crystal & system & method & remark & result \\
\hline
bare Cu(111) surface & Si atom (bonded to 2 O and 2 C) of intact adsorbed SiMe2(OMe)2, coverage 1.14 per nm² & r²SCAN+rVV10 & - & Si-O bond distance 1.66 angstrom; shortest Si-C bond distance 1.85 angstrom; maximum Si–C bond length 1.86 angstrom; height along the surface normal, measured from the adsorbate-free slab's topmost heavy atom 3.3 angstrom \\
a-SiO₂ with 2.1 OSiMe3/nm² and 2.1 OH/nm² & surface Si atom (bonded to O and 2 C, and to O of the adsorbate; 1.3 Å below the adsorbate-free surface's top heavy atom) beside reacted O2 (turned into CH3O2 (with CH3 from the slab, on Si)), coverage 0.69 per nm² & r²SCAN+rVV10 & one small patch, and a learned potential made the glass; the surface is metastable, as it has a lower form; other products may be lower & Si-O bond distance 1.64 angstrom; shortest Si-C bond distance 1.84 angstrom; maximum Si–C bond length 1.85 angstrom; r(Si_surf–O_ads) 1.68 angstrom \\